Simulation summary

1. AlFeO6Rh2 (space group R3): r2SCAN+U G 102 GPa, E 267 GPa
2. F7SiV (space group C2/c): r2SCAN+U+rVV10 (remark: the magnetic order is undecided) max. atomic moment 1.54 μB, saturation magnetisation μ_0M_s 0.21 T, energetic preference for ferromagnetism over the lowest-lying alternative ordering 0.0 meV per magnetic atom
3. Ba4Mo2O12Tc (space group P6_3mc): r2SCAN+U net magnetization 0.00 μB/atom
4. Mg3N3Y (space group P6_3/mmc): r²SCAN enthalpy of formation -1.17 eV/atom
5. BaGa5Si3 (space group P1): r²SCAN crystal density 4.90 g cm⁻³, E_hull (compound itself excluded from the hull) 42 meV/atom, cohesive energy 3.60 eV/atom, total DOS at the Fermi energy 0.17 per eV per atom
6. InRh3Sc2 (space group P-3m1): r²SCAN enthalpy of formation -0.97 eV/atom
7. Mn5Sc2 (space group Cm): r²SCAN (remark: the magnetic order is undecided) max. atomic moment 3.72 μB, saturation magnetisation μ_0M_s 0.00 T, absolute value of the spin polarization at EF 0.00 %, energetic preference for ferromagnetism over the lowest-lying alternative ordering -226 meV per magnetic atom
8. NbPd2Se5Y (space group Cm): r2SCAN+rVV10 volume 22.2 Å³ per atom
9. CrTaTi (space group C2/c): r²SCAN net magnetization 0.00 μB/atom
10. C2Sr (space group P2): GGA-PBEsol net magnetization 0.00 μB/atom
11. AlO(NO3) (space group P61), start: r²SCAN: G0W0@r2SCAN lowest direct r2SCAN+G0W0 bandgap 7.95 eV, difference between the direct and fundamental band gaps (G0W0 from r2SCAN) 0.14 eV
12. CoO7SeW (space group Cm): r2SCAN+U+rVV10 volume 13.8 Å³ per atom
13. CaCdSe2 (space group Pmn2_1): r²SCAN calculated direct band gap 1.51 eV
14. AuBaPdYZr (space group P4/nmm): r²SCAN enthalpy of formation -0.60 eV/atom
15. CrGa2Hf6Mn3N2 (space group Imma): r²SCAN crystal density 11.23 g cm⁻³, E_hull (compound itself excluded from the hull) 13 meV/atom, cohesive energy 5.57 eV/atom, total DOS at the Fermi energy 0.48 per eV per atom
16. V4MnFe2 (space group C2/m), double counting: fixed, bands: r2scan, kelvin: 600: r2SCAN+DMFT at 600 K with a fixed double counting magnetic-ion contribution to the states at the poorer edge of the DMFT gap (0 if there is no gap or a wide band sets it) 0.00 %